Computed values

Formula & Symmetry & System & Functional & Remark & Result \\
\hline
Ti2MoFe6 & I41/amd & - & DFT (r2SCAN) & - & net moment 1.40 μB per atom \\
Na6Cd2O2(O2)3 & R3m & (10-14) surface & r²SCAN+rVV10 & may be polar & surface energy 0.87 J/m² \\
Sr$_2$TiVN$_4$ & P4/nmm & - & PBEsol+DMFT at 600 K & - & magnetic ions' share of the states at the poorer edge of the gap by DMFT, taken as 0 if there is no gap or a wide band sets it 0.00 % \\
CoZn & P21/m & - & DFT (r2SCAN) & - & density 8.48 g/cm³; cohesive energy 3.09 eV/atom; states at Fermi level 0.494 per eV per atom \\